DFT results

Within HSE06 ΔSCF on r2SCAN+rVV10 geometries, an N atom (bonded to 2 C and Al; accepting an H bond from O; one of 3 alike) of intact adsorbed Al(NMe2)3 on hydroxylated α-Al2O3(0001), with 15.3 bridging OH per nm² (coverage 0.73 per nm²) (remark: its lab check passed, but had no case like this) is found to have a N 1s binding energy (referenced to the vacuum level of the adsorbate-free surface, calibrated to one measured line) of 401.71 eV. Within PBEsol ΔSCF on r2SCAN+rVV10 geometries, an N atom (in C8H24N4Ta; bonded to 2 C and Ta; one of 4 alike) of the adsorbed product of the step O-H* + Ta(NMe2)5 → O-Ta(NMe2)4* + HNMe2 on Ge(100)-(2×1), with one OH and one H on each dimer, and every OH on the same side of the row (coverage 0.78 per nm²) (remark: its lab check passed, but had no case like this; the product may have lower forms) is found to have a N 1s binding energy (referenced to the vacuum level of the adsorbate-free surface, calibrated to one measured line) of 402.63 eV. An added N atom (bonded to 3 Ti at 2.08 to 2.12 Å and 1 Zr at 2.10 Å; 1.3 Å outside the electrode's outer plane that the polarization points away from) at N on O's site (1.3 Å outside the electrode's outer plane that the polarization points away from) in a stack of o-phase Hf0.5Zr0.5O2 MIM stack (TiN(111) electrodes, O excess of 5.6 atoms nm⁻²) was studied in r2SCAN ΔSCF (remark: atoms' shifts narrowly missed their lab check; one small model of the interface; the oxide has a head-to-head domain wall), where its N 1s XPS peak position in binding energy (EF = 0, calibrated to one measured peak) equals 396.68 eV and its N 1s core-level shift relative to the mean binding energy inside the defect-free electrode equals -0.30 eV. An N atom (bonded to 2 C and Ta, and to Ga of the surface) of intact adsorbed Ta(NMe2)5 on bare GaAs(110) (coverage 0.74 per nm²) was studied in r2SCAN ΔSCF on r2SCAN+rVV10 geometries (remark: its lab check passed, but had no case like this), where its N 1s binding energy (referenced to the vacuum level of the adsorbate-free surface, calibrated to one measured line) equals 403.15 eV. An N atom (in C7H12HfNO; bonded to 2 C and Hf; accepting an H bond from O) of the adsorbed product of the step O-Hf(C5H5)(NMe2)2* + H2O → O-Hf(C5H5)(NMe2)(OH)* + HNMe2 (earlier: HfCp(NMe2)3 binds at O-H and loses NMe2 as HNMe2) on amorphous Ta2O5 with 4.7 OH per nm² (coverage 0.79 per nm²) was studied in r2SCAN ΔSCF on r2SCAN+rVV10 geometries (remark: its lab check passed, but had no case like this; one small patch, and a learned potential made the glass; the surface is metastable, as it has a lower form; the product may have lower forms), where its N 1s binding energy (referenced to the vacuum level of the adsorbate-free surface, calibrated to one measured line) equals 402.81 eV. An N atom (in a molecule with no bond to the surface; bonded to C and N; accepting an H bond from O) of intact adsorbed 1,2,4-triazole on trimethylsilylated α-cristobalite SiO2(101) (2.4 OSiMe3/nm², 2.4 OH/nm²) (coverage 0.61 per nm²) was studied in r2SCAN ΔSCF on r2SCAN+rVV10 geometries (remark: its lab check passed, but had no case like this; one of several forms of this termination), where its N 1s binding energy (referenced to the vacuum level of the adsorbate-free surface, calibrated to one measured line) equals 404.90 eV. An N atom (in Cl3H3N2W; bonded to 2 H and N; accepting an H bond from N, donating an H bond to Cl) of the adsorbed product of the step N-WCl4* + N2H4 → N-WCl3(NHNH2)* + HCl (earlier: WCl5 binds at N-H and loses Cl as HCl) on β-Si3N4(0001) termination carrying 6.0 NH2 + 6.0 NH per nm² (coverage 0.67 per nm²) was studied in PBEsol ΔSCF on r2SCAN+rVV10 geometries (remark: its lab check passed, but had no case like this; the product may have lower forms), where its N 1s binding energy (referenced to the vacuum level of the adsorbate-free surface, calibrated to one measured line) equals 403.30 eV and its N 1s core-level shift with respect to the substrate line equals 2.75 eV. Within PBEsol ΔSCF on r2SCAN geometries, an N atom (bonded to 4 Ti at 1.91 to 2.35 Å and 1 La at 2.35 Å; bonded to the added La; 0.3 Å into the electrode from the electrode's outer plane) at La on Ti's site (0.6 Å outside the electrode's outer plane) in a stack of stack of ZrO2 (monoclinic, (010) orientation) between TiN(001) electrodes with its oxygen content raised by 5.5 atoms/nm² (remark: atoms' shifts narrowly missed their lab check; one small model of the interface) is found to have a N 1s XPS peak position in binding energy (EF = 0, calibrated to one measured peak) of 396.12 eV, a N 1s core-level shift relative to the mean binding energy inside the defect-free electrode of -1.28 eV, an initial-state part of ΔEB(N 1s) w.r.t. the mean EB of interior electrode sites with the defect absent of -1.28 eV and a final-state shift ΔE_final(N 1s) from the defect-free electrode-interior average of 0.00 eV. An N atom (bonded to O and Co, and to Ir of the surface) of intact adsorbed Co(CO)3(NO) on Ir(111) surface with a 1/4 ML (2×2) oxygen overlayer in fcc hollow sites (coverage 0.98 per nm²) was studied in PBEsol ΔSCF on r2SCAN+rVV10 geometries (remark: its lab check passed, but had no case like this; partly dissociated, with a bond stretched by over 18%; at best metastable, as a reacted form is lower), where its N 1s core-level binding energy (CLBE, Fermi-level reference, aligned to one measured peak) equals 400.03 eV. An N atom (in C12H29N3Ta; bonded to 2 C and Ta; one of 2 alike) of reacted Ta(NtBu)(NEt2)3 (split into C12H29N3Ta (on Si) and C4H10N (on Si)) on clean Si(100)-p(2×2) surface with asymmetric dimers (coverage 0.42 per nm²) was studied in HSE06 ΔSCF on r2SCAN+rVV10 geometries (remark: its lab check passed, but had no case like this; other products may be lower), where its N 1s binding energy (referenced to the vacuum level of the adsorbate-free surface, calibrated to one measured line) equals 403.69 eV. An N atom (bonded to 2 C and W, and to Si of the surface; one of 2 alike) of intact adsorbed W(NtBu)2(NMe2)2 on bare (010) surface of NiSi (space group Pnma, b < a and b < c) (coverage 0.44 per nm²) was studied in RPBE ΔSCF on r2SCAN+rVV10 geometries (remark: its lab check passed, but had no case like this; the thin slab distorts; the surface is metastable, as it has a lower form; partly dissociated, with a bond stretched by over 18%), where its N 1s core-level binding energy (CLBE, Fermi-level reference, aligned to one measured peak) equals 399.19 eV. An N atom (bonded to 2 C and Sn; N-C 1.43 to 1.44 Å, N-Sn 2.13 Å) of intact adsorbed Sn(NMe2)4 on bare, distorted (100) surface of cubic TaN (coverage 0.65 per nm²) was studied in RPBE ΔSCF on r2SCAN+rVV10 geometries (remark: its lab check passed, but had no case like this; the thin slab distorts; the surface is metastable, as it has a lower form; the slab is probably too thin, so it may be 0.4 eV off; at best metastable, as a reacted form is lower), where its N 1s core-level binding energy (CLBE, Fermi-level reference, aligned to one measured peak) equals 398.70 eV and its N 1s core-level shift with respect to the substrate line equals 0.25 eV. An N atom (bonded to H and 2 C, and to Al of the surface; donating 2 H bonds to F) of intact adsorbed HNMe2 on AlN(0001) slab with three F adatoms per four first-layer Al atoms (coverage 1.00 per nm²) was studied in HSE06 ΔSCF on r2SCAN+rVV10 geometries (remark: its lab check passed, but had no case like this; the slab has an unscreened polarization field; the slab's own field lowers the top's lines by roughly 0.55 eV against the substrate's; a bond of the surface opens), where its N 1s binding energy (referenced to the vacuum level of the adsorbate-free surface, calibrated to one measured line) equals 406.26 eV and its N 1s core-level shift with respect to the substrate line equals 2.78 eV. An N atom (in C4H12GaN2; bonded to 2 C and Ga, and to Hf of the surface; one of 2 alike) of the adsorbed product of the step O-H* + Ga(NMe2)3 → O-Ga(NMe2)2* + HNMe2 on hydroxyl-covered monoclinic HfO2(-111) with OH densities of 2.3 nm⁻² (terminal) and 2.3 nm⁻² (bridging) (coverage 0.76 per nm²) was studied in HSE06 ΔSCF on r2SCAN+rVV10 geometries (remark: its lab check passed, but had no case like this; the product may have lower forms), where its N 1s binding energy (referenced to the vacuum level of the adsorbate-free surface, calibrated to one measured line) equals 403.68 eV. An N atom (in C6H18N3Ta; bonded to 2 C and Ta; N-C 1.44 to 1.45 Å, N-Ta 2.04 Å) of the adsorbed product of the step O-H* + O-Ta(NMe2)4* → (O)2Ta(NMe2)3* + HNMe2 (earlier: Ta(NMe2)5 binds at O-H and loses NMe2 as HNMe2) on hexagonal La2O3(0001) hydroxylated to 10.0 OH groups/nm² (coverage 0.83 per nm²) was studied in PBEsol ΔSCF on r2SCAN+rVV10 geometries (remark: its lab check passed, but had no case like this; one of several forms of this termination; the surface is metastable, as it has a lower form; the product may have lower forms; a little less sure, as it converged slowly), where its N 1s binding energy (referenced to the vacuum level of the adsorbate-free surface, calibrated to one measured line) equals 401.36 eV. A surface N atom (bonded to 3 Ga, and to Si of the adsorbate; 0.2 Å above the adsorbate-free surface's top heavy atom) beside reacted SiHCl3 (split into Cl2HSi (on Ga and N) and Cl (on Ga)) on bare GaN(10-10) surface (coverage 1.01 per nm²) was studied in HSE06 ΔSCF on r2SCAN+rVV10 geometries (remark: its lab check passed, but had no case like this; other products may be lower), where its N 1s binding energy (referenced to the vacuum level of the adsorbate-free surface, calibrated to one measured line) equals 402.72 eV and its N 1s core-level shift with respect to the substrate line equals 0.93 eV. An added N atom (bonded to 4 Zn at 1.88 to 1.93 Å; 2.1 Å into the amorphous InGaZn4O7 from the interface) at an O vacancy with added N (charge -1; 2.1 Å into the amorphous InGaZn4O7 from the interface) in a stack of a-Al2O3 on a-InGaZn4O7 was studied in r2SCAN ΔSCF on HSE06 geometries (remark: atoms' shifts narrowly missed their lab check; one small model of the interface), where its XPS binding energy of N 1s from the valence-band edge of amorphous InGaZn4O7, with single-line calibration to experiment equals 393.79 eV. An N atom (in H8NSi3; bonded to 3 Si, and to Zn of the surface) of reacted trisilylamine (split into H8NSi3 (on O and Zn) and H (on Zn)) on hydroxylated wurtzite ZnO(0001), with 5.6 bridging OH per nm² (coverage 0.92 per nm²) was studied in PBEsol ΔSCF on r2SCAN+rVV10 geometries (remark: its lab check passed, but had no case like this; the slab has an unscreened polarization field; the slab's own field lowers the top's lines by roughly 0.2 eV against the substrate's; other products may be lower), where its N 1s binding energy (referenced to the vacuum level of the adsorbate-free surface, calibrated to one measured line) equals 401.35 eV. Within r2SCAN ΔSCF on r2SCAN+rVV10 geometries, an N atom (bonded to 2 H and C, and to Si of the surface) of intact adsorbed aniline on bare Si0.5Ge0.5(100) slab with surface dimers buckled in a p(2 × 2) pattern (coverage 0.82 per nm²) (remark: one random arrangement of the alloy) is found to have a N 1s binding energy (referenced to the vacuum level of the adsorbate-free surface, calibrated to one measured line) of 406.35 eV. An N atom (bonded to 2 C and W, and to Mo of the surface) of intact adsorbed W(NtBu)2(NMe2)2 on pristine molybdenum (110) substrate (coverage 0.65 per nm²) was studied in PBEsol ΔSCF on r2SCAN+rVV10 geometries (remark: its lab check passed, but had no case like this; partly dissociated, with a bond stretched by over 18%; at best metastable, as a reacted form is lower), where its N 1s core-level binding energy (CLBE, Fermi-level reference, aligned to one measured peak) equals 398.36 eV. An N atom (in C7H12HfNO; bonded to 2 C and Hf; accepting an H bond from O) of the adsorbed product of the step O-Hf(C5H5)(NMe2)2* + H2O → O-Hf(C5H5)(NMe2)(OH)* + HNMe2 (earlier: HfCp(NMe2)3 binds at O-H and loses NMe2 as HNMe2) on OH-terminated m-ZrO2(001) (7.5 bridging OH nm⁻²) (coverage 0.93 per nm²) was studied in PBEsol ΔSCF on r2SCAN+rVV10 geometries (remark: its lab check passed, but had no case like this; the product may have lower forms), where its N 1s binding energy (referenced to the vacuum level of the adsorbate-free surface, calibrated to one measured line) equals 402.51 eV. An added N atom (bonded to 1 Ga at 1.83 Å and 3 Zn at 1.99 to 2.05 Å; 1.9 Å into the amorphous InGaZn4O7 from the interface) at an O vacancy with 2 N in place of 2 O beside it (charge +6; 1.3 Å into the amorphous InGaZn4O7 from the interface) in a stack of a-HfO2 on a-InGaZn4O7 was studied in HSE06 ΔSCF (remark: atoms' shifts narrowly missed their lab check; one small model of the interface; includes a wider rearrangement of the stack; an unsure alignment; atoms move off their sites; the defect has rebonded away from its first site), where its XPS binding energy of N 1s from the valence-band edge of amorphous InGaZn4O7, with single-line calibration to experiment equals 394.95 eV. Within r2SCAN ΔSCF on r2SCAN+rVV10 geometries, a surface N atom (bonded to H and Ti, and to N of the adsorbate; 1.1 Å above the adsorbate-free surface's top heavy atom) beside adsorbed atomic N on TiN(111), with a full layer of NH in the places of the next N (coverage 1.08 per nm²) (remark: its lab check passed, but had no case like this; an idealized termination; a bond of the surface opens) is found to have a N 1s core-level binding energy (CLBE, Fermi-level reference, aligned to one measured peak) of 397.71 eV, a N 1s core-level shift with respect to the substrate line of 0.49 eV, an initial-state N 1s chemical shift referenced to the substrate signal of -0.17 eV and a final-state contribution to the N 1s core-level shift relative to the substrate peak of 0.66 eV. Within HSE06 ΔSCF on r2SCAN+rVV10 geometries, an N atom (bonded to 2 C and Si, and to Si of the surface) of intact adsorbed SiMe3(NMe2) on 4H-SiC slab with a bare (11-20) face (coverage 0.93 per nm²) (remark: its lab check passed, but had no case like this; at best metastable, as a reacted form is lower) is found to have a N 1s binding energy (referenced to the vacuum level of the adsorbate-free surface, calibrated to one measured line) of 405.52 eV.